r²SCAN+U predicts that BaGd2CoO5 (space group Immm) has a highest spin moment in any atom-centred sphere of 6.86 Bohr magnetons.
DFT (r2SCAN) gives SnPdEu (space group Pnma, orthorhombic) a highest spin moment in any atom-centred sphere of 6.78 Bohr magnetons and a stabilization energy of the best altermagnetic state over the best competing magnetic state of -2.4 meV per magnetic atom.
r²SCAN+U+rVV10 gives TcCuCl₆ (space group C2/m, monoclinic) a highest spin moment in any atom-centred sphere of 1.97 Bohr magnetons.
r²SCAN+U gives FeHgHF₆ (space group P1, triclinic) a highest spin moment in any atom-centred sphere of 4.01 Bohr magnetons.
DFT (r2SCAN) gives Au₂PdNi (space group P4/mmm, tetragonal) a highest spin moment in any atom-centred sphere of 0.79 Bohr magnetons.
r²SCAN+U predicts that NiP₃O₉ (space group Pccn, orthorhombic) has a highest spin moment in any atom-centred sphere of 1.15 Bohr magnetons, an average spin splitting within 1 eV below the valence band maximum of 0.016 eV, an average spin splitting in the lowest 1 eV of unoccupied states of 0.13 eV and a stabilization energy of the best altermagnetic state over the best competing magnetic state of 2.1 meV per magnetic atom.
DFT (r2SCAN) gives PdCo₆Ti₅ (space group Cmmm, orthorhombic) a highest spin moment in any atom-centred sphere of 1.35 Bohr magnetons.
DFT (r2SCAN) predicts that AlCoFeNb (space group F-43m, cubic) has a highest spin moment in any atom-centred sphere of 1.55 Bohr magnetons.
r²SCAN+rVV10 predicts that InMn₂AgSe₄ (space group I-42m, tetragonal) has a highest spin moment in any atom-centred sphere of 4.23 Bohr magnetons, an average spin splitting within 1 eV below the valence band maximum of 0.030 eV, an average spin splitting in the lowest 1 eV of unoccupied states of 0.003 eV and a stabilization energy of the best altermagnetic state over the best competing magnetic state of 6.2 meV per magnetic atom.
r²SCAN+rVV10 gives CmI₃ (space group R-3, rhombohedral) a highest spin moment in any atom-centred sphere of 6.82 Bohr magnetons.
DFT (r2SCAN) gives GaIrV₂ (space group Immm, orthorhombic) a highest spin moment in any atom-centred sphere of 1.04 Bohr magnetons.
r²SCAN+U predicts that CoBF₅ (space group C2/c, monoclinic) has a highest spin moment in any atom-centred sphere of 2.58 Bohr magnetons and a stabilization energy of the best altermagnetic state over the best competing magnetic state of -0.2 meV per magnetic atom.
r²SCAN+U predicts that NaGeWO₅ (space group C2/c, monoclinic) has a highest spin moment in any atom-centred sphere of 0.45 Bohr magnetons and a stabilization energy of the best altermagnetic state over the best competing magnetic state of -23 meV per magnetic atom.
DFT (r2SCAN) predicts that Pt₄NiBa₂Ge₃ (space group P-4m2, tetragonal) has a highest spin moment in any atom-centred sphere of 0.80 Bohr magnetons.
DFT (r2SCAN) predicts that VCrMnS₄ (space group Cm, monoclinic) has a highest spin moment in any atom-centred sphere of 3.68 Bohr magnetons.
DFT (r2SCAN) predicts that CuNi (space group C2/m, monoclinic) has a highest spin moment in any atom-centred sphere of 0.48 Bohr magnetons.